According to LDA, BaSrMn4O8 in P-31m, no. 162 has a density of states N(E) averaged over approximately E_F ± 0.4 eV of 0.462 states/eV per atom, an electron spin polarization in an energy window around E_F of 68.46 % and a largest atomic spin magnetic moment of 3.517 μ_B.
At the HSE06 level, SrO2 in I4/mmm, no. 139 shows a computed band-gap energy of 4.62 eV.
According to HSE06, NbRu4Al3 in Cmmm, no. 65 has a density of states N(E) averaged over approximately E_F ± 0.2 eV of 0.243 states/eV per atom.
At the r²SCAN level, Co6GaAl5 in Cmmm, no. 65 (+0.5% (001) biaxial strain) shows a largest Co–ligand distance in the first coordination shell of 2.463 Å and a lattice strain perpendicular to the (001) planes of -0.382 %.
According to PBEsol, Ni2SbPO8 in Imm2, no. 44 (remark: without LO-TO splitting) has a maximum zone-center phonon frequency (no LO-TO splitting) of 814 cm⁻¹.
At the r²SCAN level, Ga8Si3GeO4 in C2 (+3% biaxial strain in the (100) plane) shows an atomic volume of 17.4 Å³ per atom.
According to PBEsol, Lu3ZrAs4 in Cmmm, no. 65 (at the lattice parameters of Y3ZrAs4) has an elastic-constant Debye temperature T_D of 304.5 K.
At the r²SCAN level, Nb4MnRu in Amm2 shows a volumetric mass density of 9.115 g/cm3 and an avg. NN distance r_NN of 2.692 Å.
According to HSE06, Rb2NaCrI6 in P-3m1, no. 164 has an enthalpy of formation of -1.27 eV/atom.
At the rev-vdW-DF2 level, Pu3Sn in P4mm, no. 99 shows a density of states N(E) averaged over approximately E_F ± 0.4 eV of 3.225 states/eV per atom and a largest atomic spin magnetic moment of 5.160 μ_B.
At the rVV10 level, C4H10Cl2N10Zn in C2/c, no. 15 (at 16 GPa) (remark: doubtful) shows an average electron effective mass of 2.78 m₀.
According to LDA, HfSn4Se10 in P-3m1, no. 164 (remark: doubtful: it includes the strain energy of another functional's geometry) has an enthalpy of formation of -0.52 eV/atom.
According to AM05, Ca4ZnO5 in I4, no. 79 (+1.5% (001) biaxial strain) has a computed band-gap energy of 3.02 eV.
At the r2SCAN+D3(BJ) level, C22H18N4O6S2 in P21/c, no. 14 (ε_[100] = +1%, uniaxial) shows a computed band-gap energy of 1.57 eV.
At the PBEsol level, AlGaN2 in P3m1, no. 156 (ε_[11-20] = -2.4%, uniaxial) shows an orientationally averaged effective hole mass (harmonic average) of 0.597 m₀, a strain energy E_s of 6.146 meV per atom and a uniaxial stress (+ tensile, − compressive) of -7.513 GPa.
At the DD-r2SCANH level, CS14 in R-3m, no. 166 (at 6 GPa) shows a computed lowest direct band-gap energy E_dir of 3.390 eV.